DFT results

YbCuSb₂ in P4/nmm by DFT-r2SCAN -> bandgap calculated with spin–orbit coupling (SOC) 0.00 eV
AgCuHgSnTe₄ in I-4 by r2SCAN + spin-orbit coupling (remark: The undoped crystal's own electrons and holes change the coefficient by 10 μV/K or more up to 10²⁰ per cm³ at 300 K, up to 10²⁰ at 600 K and up to 10²⁰ at 900 K, and the second set's often at heavier doping and lower temperature too. Those values, of which some even have their sign reversed, hang on the overlap, and on giving electrons and holes the same relaxation time. r2SCAN can close a real gap. HSE06 gives these bands a gap of 0.11 eV) -> intrinsic S at room temperature (DOS scattering model) -56 μV K⁻¹, intrinsic S at T = 600 K (DOS scattering model) -65 μV K⁻¹, intrinsic S at T = 900 K (DOS scattering model) -61 μV K⁻¹
NaAlSe2 in I4/mcm, electrons by HSE06 + spin-orbit coupling -> maximum PF/τ at 900 K with a Seebeck coefficient of at least 100 μV/K in magnitude 9.2 ×10¹⁰ W/(m K² s)
Ca3Al2As4 in Pnnm, at 300 K by DFT-r2SCAN -> cubic-to-harmonic force ratio in percent at classical thermal displacements 18, four-phonon share of heat-carrying phonon scattering in per cent 10, percentage of κ_lat carried by phonon coherences 5
Mn₂Pd₃O₈ in C2/m, temp. 600 K by r2SCAN+U -> grain-interior phonon thermal conductivity parallel to a at 100 nm grain size 3.1 W m-1 K-1, lattice thermal conductivity along the b axis within a single 100 nm grain 6.3 W m-1 K-1, c-axis κph within one 100 nm crystallite 6.4 W m-1 K-1
Sr2Rh2Zn3 in C2/m by DFT-r2SCAN -> median phonon energy weighted by contribution to the resistivity at 77 K 11 meV
tetragonal spinel trimanganese tetroxide by r2SCAN+U -> energy above hull (E_hull) 0.0 meV atom⁻¹, theoretical density 4.80 g/cc; vs lab value: density 4.8 g/cm³ (hausmannite)
Mg₂NiWO₆ in R3 by r2SCAN+U -> root-mean-square displacement of oxygen along the c axis at 298 K 0.076 Å, rms vibrational amplitude of oxygen in a direction perpendicular to c at 298 K 0.071 Å